formula; space group; case; theory; result
zirconium molybdenum nitride (Zr3Mo3N4); R32, No. 155; -; HSEsol; electronic DOS in a window of about ±0.4 eV centered on the Fermi energy 0.364 states/eV per atom
Ni-In-Bi compound NiIn6Bi2; P-62m, No. 189; (10-10) slab, 13.8 Å thick; HSE; electron work function 4.18 eV